Simulation summary

According to HSE06 ΔSCF on r2SCAN geometries, an O atom (neighbours Ga at 1.87 Å (which has 4 O), Ga at 1.88 Å (4 O), In at 2.13 Å (4 O)) in a-InGaZnO4 (cooling rate 270 K/ps) (defect-free, melt-quenched sample 1) (remark: not checked against measurements; a learned potential made the glass) has an O 1s chemical shift in binding energy, referenced to the average of all O sites in the defect-free film of 0.83 eV.
At the PBEsol ΔSCF on r2SCAN+rVV10 geometries level, an O atom (in C2H6InO3; bonded to C and O) of the adsorbed product of the step O-InMe2* + O3 → O-InMe(CH2-OOOH)* (earlier: InMe3 binds at O-H and loses Me as CH4) on SiO2(101) (α-cristobalite, single SiOH: 4.9 nm⁻²) (areal coverage of 0.61 per square nanometer) (remark: not checked against measurements; the product may have lower forms) shows an O 1s XPS chemical shift referenced to the O-bonded O atom of gas-phase O3 of -2.56 eV.
At the PBEsol ΔSCF on HSE06 geometries level, an O atom (bonded to 3 Hf at 2.04 to 2.16 Å; 5.2 Å into the amorphous HfO2 from the interface at the N face (000-1) of GaN) in a stack of HfO2/GaN(0001) stack (remark: atoms' shifts narrowly missed their lab check; one small model of the interface) shows a ΔBE(O 1s) vs. the amorphous HfO2 interior mean of -0.40 eV, an initial-state shift ΔEB of the O 1s level relative to its mean in the interior of the amorphous HfO2 of -0.38 eV and a final-state part of the O 1s CLS (vs. a-HfO2 interior mean) of -0.02 eV.
At the r2SCAN ΔSCF on r2SCAN+rVV10 geometries level, an O atom (bonded to C, and to Al of the surface) of intact adsorbed CF3COOH on clean (0001) face of Al2O3 in the alpha phase (areal coverage of 0.73 per square nanometer) (remark: not checked against measurements; at best metastable, as a reacted form is lower; a bond of the surface opens) shows an O 1s XPS chemical shift referenced to the O atom bonded to C in the free CF3COOH molecule of -2.91 eV, an initial-state contribution to the O 1s core-level shift relative to O bonded to C in gas-phase CF3COOH of -1.59 eV and an O 1s BE shift due to final-state effects, referenced to O bound to C in CF3COOH vapor of -1.32 eV.
According to PBEsol ΔSCF on r2SCAN+rVV10 geometries, an O atom (in O3Ru; bonded to Ru, and to Si and Ni of the surface) of reacted RuO4 (split into O3Ru (on Ni and Si) and O (on Si)) on clean (010) face of orthorhombic NiSi (Pnma, shortest axis b) (areal coverage of 0.89 per square nanometer) (remark: not checked against measurements; the thin slab distorts; the surface is metastable, as it has a lower form; other products may be lower) has a chemical shift of the oxygen 1s binding energy relative to oxygen bonded to ruthenium in RuO4 vapour, corrected by adding the work function of the adsorbate-free surface of -4.14 eV.
At the PBEsol ΔSCF on r2SCAN geometries level, substitutional Te on the O site in bixbyite In2O3 (Ia-3, cubic) (charge +2, atom: O with 1 Te at 1.97 Å and 3 In at 2.24 to 2.40 Å, 2.0 Å from the defect) (remark: such values missed their lab check) shows a ΔEB(O 1s) relative to the perfect crystal of 1.68 eV.
At the r2SCAN ΔSCF level, an O atom (of a hydroxyl; neighbours Zn at 2.04 Å (which has 5 O), Zn at 2.10 Å (4 O), In at 2.32 Å (6 O); H at 0.970 Å; 0.97 Å from the defect) at interstitial H (charge +1; as a hydroxyl; nearest metals Zn at 2.4 Å, Zn at 2.4 Å, Zn at 2.4 Å, In at 2.5 Å and In at 2.7 Å) in amorphous In-Zn-O with In:Zn = 1:3 (remark: a learned potential made the glass; without the cell's charged background, about 0.2 eV higher per unit of positive charge) shows an O 1s chemical shift in binding energy, referenced to the average of all O sites in the defect-free film of 1.49 eV.
At the r2SCAN ΔSCF level, substitutional As on the Ga site in β-Ga2O3 (C2/m, monoclinic) (charge 0, on the Ga site with 6 O at 1.94 to 2.07 Å, atom: O with 2 Ga at 1.86 to 2.04 Å and 1 As at 1.91 Å, 1.9 Å from the defect) (remark: such values missed their lab check) shows a ΔEB(O 1s) relative to the same site in the perfect lattice of 0.32 eV, an O 1s core-level binding energy shift relative to the average over O sites in the perfect crystal of 0.10 eV, an initial-state term of ΔEB(O 1s) (defective minus perfect crystal, same site) of 0.65 eV and a core-hole screening component of the oxygen 1s XPS chemical shift vs. the same crystallographic site in the defect-free crystal of -0.33 eV.
At the r2SCAN ΔSCF on HSE06 geometries level, an O atom (bonded to 2 Si at 1.62 to 1.63 Å with an angle of 139°; 3.3 Å from the defect's centre; 1.6 Å into the amorphous SiO2 from the interface) at a Si dangling bond (backed by three Si, a centre of the Pb family) (charge 0; spin moment 1 μB; 1.3 Å into the Si from the interface) in a stack of SiO2/Si(001) (model 2) (remark: atoms' shifts narrowly missed their lab check; one small model of the interface; the mean of any spin-split line) shows an O 1s core-level shift with respect to the mean binding energy in the interior of a-SiO2 without the defect of -0.66 eV.
At the r2SCAN ΔSCF level, an O atom (of a hydroxyl; neighbours Zn at 2.02 Å (which has 4 O), In at 2.10 Å (4 O), Zn at 2.34 Å (5 O); H at 1.009 Å; 1.01 Å from the defect) at interstitial H (charge -1; as a hydroxyl; nearest metals In at 2.5 Å, Zn at 2.7 Å, Zn at 2.7 Å, Zn at 2.7 Å and Zn at 2.7 Å) in a-InGaZnO (In:Ga:Zn = 1:1:4) (remark: a learned potential made the glass; metals trap two of the electrons, and in HSE06 such forms are almost never as stable as charge +1; includes a lasting rearrangement of the glass; without the cell's charged background, about 0.2 eV higher per unit of positive charge) shows an O 1s chemical shift in binding energy, referenced to the average of all O sites in the defect-free film of 0.28 eV.
At the LAK ΔSCF on r2SCAN geometries level, an O atom (neighbours Ga at 1.83 Å (which has 4 O), Zn at 1.89 Å (4 O), Zn at 1.95 Å (4 O)) in a-InGaZnO (In:Ga:Zn = 1:1:2) (defect-free, melt-quenched sample 1) (remark: not checked against measurements; a learned potential made the glass) shows an O 1s chemical shift in binding energy, referenced to the average of all O sites in the defect-free film of -0.17 eV.
At the r2SCAN ΔSCF level, an O atom (neighbours Ga at 1.80 Å (which has 3 O), Zn at 1.91 Å (4 O), Zn at 1.96 Å (4 O); 2.73 Å from the defect) at an O vacancy holding one H (charge -1; as H on metal; the missing O was bonded to 2 In, 1 Ga and 1 Zn; nearest metals Ga at 2.0 Å, In at 2.2 Å, In at 2.2 Å, Zn at 2.3 Å and In at 3.4 Å) in amorphous In-Ga-Zn oxide (In:Ga:Zn = 5:1:3) (remark: not checked against measurements; a learned potential made the glass; it may ionize in a larger cell; metals trap two of the electrons, and in HSE06 such forms are almost never as stable as charge +1; without the cell's charged background, about 0.2 eV higher per unit of positive charge) shows an O 1s chemical shift in binding energy, referenced to the average of all O sites in the defect-free film of -0.11 eV.